Simulation summary

Task: estimate the optB88-vdW//rev-vdW-DF2 result for AlH3 adsorbed on Co(0001) (remark: the same calculation in rev-vdW-DF2 missed its lab check; some starts fell apart, so it may be short-lived).
Answer: adsorption energy (negative if bound) -2.25 eV and formation energy (against Al(s) and H2(g)) -1.04 eV

Task: estimate the r2SCAN+rVV10 result for CF2/(2×1)-O/W(110) with half a monolayer of threefold-site O (coverage 0.88 per nm², intact) (remark: not checked against measurements; at best metastable, as a reacted form is lower in r2SCAN+rVV10).
Answer: adsorption energy (negative if bound) -2.47 eV

Q: What does RPBE//rev-vdW-DF2 give for WO2F on Si-terminated tetragonal WSi2(112) (remark: the same calculation in rev-vdW-DF2 missed its lab check)?
A: The adsorption energy (negative if bound) is -3.50 eV and the formation energy (against W(s), HF(g), H2O(g) and H2(g)) is -2.17 eV.

Task: estimate the ωB97M-V//r2SCAN+rVV10 result for H2S* on bixbyite In2O3(111) fluorinated with 3.4 bridging F per nm² (coverage 0.56 per nm², intact) (remark: not checked against measurements; at best metastable, as a reacted form is lower in r2SCAN+rVV10).
Answer: adsorption energy (negative if bound) -0.79 eV